{"compound": "Al3Lu", "space_group": "Pm-3m", "system": "0.2 at.% excess Lu", "method": "PBEsol + transition-state theory with r²SCAN vibrations", "remark": "the same calculation in r2SCAN missed its lab check on diffusion in compounds; a lower path may exist", "E_a of the formula-unit net-transport diffusivity (not tracer) at 300 °C [eV]": 1.80, "common logarithm of the net-transport formula-unit diffusivity (not a tracer diffusivity) in cm²/s at 100 °C": -27.7, "common logarithm of the net-transport formula-unit diffusivity (not a tracer diffusivity) in cm²/s at 300 °C": -19.2, "common logarithm of the net-transport formula-unit diffusivity (not a tracer diffusivity) in cm²/s at 400 °C": -16.8}
{"compound": "Cu3Al", "space_group": "Pmmn", "system": "stoichiometric crystal, with the a axis shorter than b", "method": "r²SCAN + transition-state theory with r²SCAN vibrations", "remark": "this method missed its lab check on diffusion in compounds; leaves out a mechanism that could be faster; a lower path may exist", "local Arrhenius slope −k_B ∂ln D/∂(1/T) at 300 °C for net-transport, non-tracer D of whole formula units along c [eV]": 2.23, "log10 of the mass-transport (not tracer) diffusion coefficient of whole formula units in cm²/s at 100 °C along the c axis": -31.2, "log10 of the mass-transport (not tracer) diffusion coefficient of whole formula units in cm²/s at 300 °C along the c axis": -20.6, "log10 of the mass-transport (not tracer) diffusion coefficient of whole formula units in cm²/s at 400 °C along the c axis": -17.7, "c-axis Arrhenius prefactor of the net-transport diffusivity of formula units, non-tracer [cm²/s]": 0.1, "activation volume of the effective mass-transport diffusion coefficient of complete formula units, non-tracer, ∥ c [atomic volumes]": 0.91}